[HISS] L12 PtNi3 (Pm-3m), (311) surface, 5.4 Å film: workfunction = 4.49 eV
[TM] TiNi3 (I4/mmm), (100) surface, 3.5 Å film: workfunction = 4.33 eV
[HSEsol] (0 1 0)-oriented VPd₁₁ surface (Cmmm), film thickness 5.8 Å: workfunction = 5.12 eV
[r²SCAN+SOC] HfTi2C2N (I4mm), (110) surface, 6.6 Å film: workfunction = 3.49 eV
[vdW-DF3-opt1] Sn2Si3C2Ge3 (I-4m2), (100) surface, 3.7 Å film (remark: doubtful: the cells may differ in a second way, such as a distortion that only some of them made, so their differences needn't come from the stated change): workfunction = 4.59 eV
[HSE12s] TaIrGe (F-43m), (110) surface, 10.5 Å film (remark: doubtful): workfunction = 4.51 eV
[PBEsol] (0 1 0)-oriented Ag₅Cu₄ surface (Fmmm), film thickness 6.1 Å: workfunction = 4.55 eV
[r2SCAN] (1 1 0)-oriented NbW₂Si₆ surface (I4/mmm), film thickness 9.1 Å: workfunction = 4.21 eV
[TM] (1 0 0)-oriented V₂MnPd₆ surface (C2/m), film thickness 8.1 Å: workfunction = 4.14 eV
[r2SCAN] Zr2Rh2In (P4/mbm), (100) surface, 11.2 Å film: workfunction = 3.61 eV
[HSE06] (1 1 0)-oriented MgSc₃Pd₂ surface (P4/mmm), film thickness 9.5 Å: workfunction = 3.57 eV
[r²SCAN+D3(BJ)] (1 1 0)-oriented Hf₄MoPd surface (P4/mmm), film thickness 4.7 Å: workfunction = 4.13 eV
[r2SCAN] MgRh2Si (Cmcm), (001) surface, 7.0 Å film: workfunction = 3.90 eV
[PBEsol] NiAlS2 (I-42d), (110) surface, 5.5 Å film: workfunction = 5.31 eV
[PBEsol] CoNiGe (P-62m), (10-10) surface, 5.7 Å film: workfunction = 4.97 eV
[vdW-DF2] (1 1 0)-oriented La₂Rh₂Ga surface (Cmce), film thickness 10.1 Å: workfunction = 2.72 eV
[PBEsol] (0001)-oriented ScZr₃In₃ surface (P6₃/m), film thickness 12.2 Å: workfunction = 3.97 eV
[PBEsol] (1 1 0)-oriented TiPdZnAl surface (F4̄3m), film thickness 4.4 Å: workfunction = 4.53 eV
[PBEsol] (0 0 1)-oriented Ag₂Cu₅ surface (I4/mmm), film thickness 11.9 Å: workfunction = 4.44 eV
[PBEsol] (0 0 1)-oriented Sc₂GaSn₃ surface (I4₁/amd), film thickness 22.6 Å: workfunction = 4.09 eV
[PBEsol] (101̄0)-oriented Mg₆Pt₂Ag surface (P3̄m1), film thickness 15.9 Å: workfunction = 3.44 eV
[PBEsol+SOC] Ti₂Co, (001) film, slab thickness ca. 10 Å, Miller indices {100} in the underlying cubic lattice, Nb substitution at the outermost Ti positions: workfunction = 4.51 eV
[HSE06] (112̄0)-oriented Cu₃Sn surface (P6₃/mmc), film thickness 5.5 Å (remark: doubtful): workfunction = 4.22 eV
[LDA] (1 0 0)-oriented FePt₃ surface (I4/mmm), film thickness 5.8 Å: workfunction = 5.42 eV